formula  symmetry  system  theory  remark  result
Ruddlesden-Popper dibarium stannate  I4/mmm  -  HSE06@PBE  -  calculated direct band gap 4.385 eV
SnSi5C6  P3m1  (10-10)-plane biaxial strain: +1.5%  GFN1-xTB (tight binding)  -  calculated direct band gap 2.454 eV
MoSSe  P-6m2  at 2 GPa  LDA  -  calculated direct band gap 0.986 eV
Sn2Si3Ge5  R3m  -  PET-OMAD-S (machine-learned potential)  -  lowest Γ-point phonon frequency excluding acoustic modes (imaginary reported as negative) 32.34 cm^-1
AlGaCu2O4  Pnnm  (001)-plane biaxial strain: -1.5%  CHGNet 0.3.0 (machine-learned potential)  -  E_strained − E_unstrained 5.264 meV/atom; average in-plane stress (tensile positive) -5.512 GPa
ScIrPd  Imma  -  PBE  -  average DOS within approximately ±0.2 eV of the Fermi level 0.939 states/eV per atom
GaSc2YN4  I4/mmm  -  PBEsol  without LO-TO splitting  highest phonon wavenumber at q = 0 (without LO–TO splitting) 520 cm^-1
Pb2InNbO6 (PIN)  Amm2  -  PBE  -  calculated bandgap 2.68 eV
WMoGe2Si2  Cm  -  PBEsol  -  average DOS within approximately ±0.4 eV of the Fermi level 0.207 states/eV per atom
WCoSi  Pnma  -  rVV10  -  average volume per atom 12.8 Å3/atom
Cr2TiNa6F18  P321  -  r2SCAN  -  maximum site-projected spin moment 1.960 Bohr magnetons
AgAl  R-3m  -  AM05  -  average DOS within approximately ±0.2 eV of the Fermi level 0.315 states/eV per atom; average v_F 10.03 10⁵ m/s